First-principles data

Within DFT-HSE06, ordered CdS₀.₈Se₀.₂ in Cm, monoclinic (ε_[010] = +4.5%, uniaxial) is found to have a calculated band gap of 1.82 eV.
ordered In₀.₅Ga₀.₅P₀.₇₅As₀.₂₅ in R3m, rhombohedral was studied in DFT-PBEsol, where its formation energy equals -0.25 eV/atom.
Within DFT (LDA), defect chalcopyrite CdAl2Te4 in I-4 is found to have a hole mass (harmonic mean over directions) of 0.272 m_e.
Ti4Co7Ni in P2/m (at 5 GPa) was studied in DFT-r2SCAN, where its lattice constant a equals 4.620 Å, its lattice constant b equals 4.630 Å, its lattice constant c equals 6.539 Å, its density equals 7.867 g/cm³, its mean distance to the nearest neighbour equals 2.434 Å and its shortest distance from Ti to its first shell of neighbours equals 2.696 Å.
Within DFT-HSE06, β-tin (biaxially strained by -1% in the (110) plane) is found to have a lowest optical phonon at the zone centre (negative if imaginary) of 46.91 cm⁻¹.
Within N12, HfSn2O6 in P-31m (+2.4% uniaxial strain along [0001]) is found to have a volume of 12.0 Å³/atom.
Within rev-vdW-DF2, LaAg2Ga2 in I4/mmm is found to have a formation energy of -0.43 eV/atom.
Ca2AgCd in P4/mmm was studied in PET-OMat-S (machine-learned potential), where its shear modulus (Hill average) equals 16.87 GPa, its Young's modulus (Hill average) equals 43.19 GPa, its elastic constant C11 equals 57.13 GPa, its elastic constant C12 equals 16.12 GPa, its elastic constant C13 equals 24.64 GPa and its elastic constant C33 equals 48.92 GPa.
Ir5Rh in P4/mmm was studied in DFT-PBEsol, where its resistivity from phonons at 300 K (in the basal plane) equals 4.939 μΩ cm, its resistivity from phonons at 300 K (along c) equals 5.596 μΩ cm, its electron-phonon coupling constant λ equals 0.391 and its electrons' mean free path at 300 K equals 8.414 nm.
chalcopyrite magnesium silicon phosphide (+3% [100] uniaxial strain, lateral dimensions fixed) was studied in DFT-PBEsol, where its energy relative to the unstrained cell equals 6.961 meV/atom and its uniaxial stress, positive in tension equals 3.596 GPa.
BeGaAlSe₄ in I-4, tetragonal (biaxially strained by +1.6% in the (001) plane) was studied in DFT-r2SCAN, where its energy relative to the unstrained cell equals 2.841 meV/atom and its mean in-plane stress, positive in tension equals 1.233 GPa.
Within DFT-HSE06, PbNbO₃ in Pm-3m, cubic is found to have a volume of 13.2 Å³/atom.
CsIrSe₂ in R-3m, rhombohedral (cell parameters taken from CsIrS₂) was studied in DFT-r2SCAN (remark: without LO-TO splitting), where its highest zone-center phonon frequency equals 247 cm-1.
Within DFT-r2SCAN, CsH₂N in P1, triclinic is found to have a volume of 19.2 Å³/atom.
Within DFT-HSE06, LaScO₂S in P4mm, tetragonal is found to have a calculated smallest direct gap of 4.806 eV.
Y₆Pt₃AlGa₂ in C2, monoclinic was studied in DFT-r2SCAN, where its mean distance from Al to its 2 nearest neighbours equals 2.650 Å and its mean distance from Ga to its 2 nearest neighbours equals 2.768 Å.
Within DFT (LDA), Ti2Si3 in P63/mmc is found to have a density of states within about 0.2 eV of the Fermi level of 0.461 states/eV per atom.
Within BLYP, ScTiAu4Al2 in P4/mmm is found to have a volume of 18.3 Å³/atom.
Within WC, ZrPtPdZn in Imm2, orthorhombic (cell parameters taken from ZrPtNiZn) is found to have a density of states within about 0.2 eV of the Fermi level of 0.570 states/eV per atom and a mean Fermi velocity of 4.764 10⁵ m/s.
Within DFT-HSE06, LaPt₄Ag in F-43m, cubic is found to have a calculated band gap of 0.00 eV.
CuSbS in Pmn2₁, orthorhombic was studied in MACE-MPA-0 (machine-learned potential), where its bulk modulus equals 69 GPa.
ordered Be₂Zr₀.₅Ti₀.₅ in Immm, orthorhombic was studied in HISS, where its calculated band gap equals 0.00 eV.
Ti₆AgGe in P-6m2, hexagonal was studied in DFT-PBEsol, where its elastic constant C44 equals 47.54 GPa, its Poisson's ratio (Hill average) equals 0.338, its longitudinal speed of sound in a polycrystal equals 5.691 km/s, its transverse speed of sound in a polycrystal equals 2.818 km/s and its elastic Debye temperature equals 373.9 K.
VMoPt₄ in Pmmm, orthorhombic was studied in DFT-PBEsol, where its volume equals 14.5 Å³/atom.
NaCdCl₃ in Pm-3m, cubic was studied in DFT-r2SCAN, where its volume equals 27.7 Å³/atom.
Within HSE06+BSE, AlAsO4 in I41/amd is found to have a refractive index at 589 nm with excitons of 1.910. In the lab, AlAsO4 (trigonal, P3121) shows a refractive index of 1.596 (at 589.6 nm).
quaternary Heusler MnCoNiSn (biaxially strained by +1% in the (001) plane) was studied in DFT-PBEsol, where its density of states within about 0.2 eV of the Fermi level equals 0.848 states/eV per atom, its mean Fermi velocity equals 3.293 10⁵ m/s, its spin polarisation near the Fermi level equals -43.64 %, its largest spin moment on one atom equals 3.384 μB, its energy relative to the unstrained cell equals -0.315 meV/atom and its mean in-plane stress, positive in tension equals 0.150 GPa.
Within DFT-PBEsol, spinel nickel germanate (under biaxial strain of +2% in the (001) plane, other dimensions fixed) is found to have a largest spin moment on one atom of 1.566 μB, an energy relative to the unstrained cell of 10.72 meV/atom and a mean in-plane stress, positive in tension of 8.312 GPa. Measurements on unstrained Ni2GeO4 (cubic, Fd-3m) find an ordered moment of 2.2 μB (for Ni, 4.2 K).
Cu₃Al₅ in Fmm2, orthorhombic (cell parameters taken from Ag₃Al₅) was studied in DFT-HSE06, where its calculated band gap equals 0.00 eV.
MgZnSiS₄ in Imma, orthorhombic was studied in DFT-r2SCAN, where its formation energy equals -0.93 eV/atom.
Within PET-OMat-S (machine-learned potential), CaZn₂GaSi in I4mm, tetragonal is found to have a formation energy of -0.34 eV/atom.
YScCSe in P-6m2, hexagonal was studied in PET-OMAD-S (machine-learned potential), where its volume equals 17.7 Å³/atom.